Computed values

(2×1)-reconstructed Si(100) surface with each dimer atom capped by a single H, etch step (*Si)2(*SiH)Si(OH) + HF(g) → (*Si)(*SiH)SiF(OH) + *SiH (HF breaking the Si-Si back bond), periodic slab with a lateral area of 1.18 nm² | transition-state theory on r2SCAN+rVV10 (remark: this method missed its lab check on barriers; a lower path may exist) | log10 of the rate of crossing the barrier in s⁻¹ (from the gas at 1 Torr, per free site, 25 °C) -17.0 | log10 of the rate of crossing the barrier in s⁻¹ (from the gas at 1 Torr, per free site, 250 °C) -8.6 | log10 of the rate of crossing the barrier in s⁻¹ (from the gas at 1 Torr, per free site, 600 °C) -4.1 | log10 of the rate constant of crossing the barrier in s⁻¹ (from the adsorbed state, 25 °C) -15.7 | log10 of the rate constant of crossing the barrier in s⁻¹ (from the adsorbed state, 250 °C) -3.7 | log10 of the rate constant of crossing the barrier in s⁻¹ (from the adsorbed state, 600 °C) 2.7
a-SiO₂, surface OH number density = 4.1 per nm², etch step (*O)3SiF + HF(g) → (*O)2SiF2 + *OH (HF breaking the Si-O back bond), site with one Si atom initially bonded to one F (1.59 Å) and three O (1.60, 1.63, 1.63 Å), 1.45 nm² surface cell | transition-state theory on ωB97M-V//r2SCAN+rVV10 (remark: r2SCAN+rVV10 missed its lab check on barriers; one patch of a glass that a learned potential made; one site of one small amorphous model; the reference surface relaxed to a lower form; the surface is metastable, as it has a lower form) | log10 of the rate of crossing the barrier in s⁻¹ (from the gas at 1 Torr, per free site, 25 °C) -9.0 | log10 of the rate of crossing the barrier in s⁻¹ (from the gas at 1 Torr, per free site, 250 °C) -4.0 | log10 of the rate of crossing the barrier in s⁻¹ (from the gas at 1 Torr, per free site, 600 °C) -1.3 | log10 of the rate constant of crossing the barrier in s⁻¹ (from the adsorbed state, 25 °C) -7.0 | log10 of the rate constant of crossing the barrier in s⁻¹ (from the adsorbed state, 250 °C) 1.2 | log10 of the rate constant of crossing the barrier in s⁻¹ (from the adsorbed state, 600 °C) 5.6
clean Si(001)-2x1, reaction Ge2H6(g) → Ge2H5* + H* (dissociative adsorption; Ge2H5 goes to the Ge atom and H to the Si atom) at the two atoms of one dimer (bare Si and bare Ge), 2.36 nm² slab cell | transition-state theory on r2SCAN+rVV10 (remark: this method missed its lab check on barriers; a barrierless path may exist) | log10 of the rate of crossing the barrier in s⁻¹ (from the gas at 1 Torr, per free site, 400 °C) 3.7 | log10 of the rate of crossing the barrier in s⁻¹ (from the gas at 1 Torr, per free site, 600 °C) 3.2 | log10 of the rate of crossing the barrier in s⁻¹ (from the gas at 1 Torr, per free site, 800 °C) 2.9 | log10 of the rate of crossing the barrier in s⁻¹ (from the gas at 1 Torr, per free site, 1000 °C) 2.8 | log10 of the rate constant of crossing the barrier in s⁻¹ (from the adsorbed state, 400 °C) 9.5 | log10 of the rate constant of crossing the barrier in s⁻¹ (from the adsorbed state, 600 °C) 10.1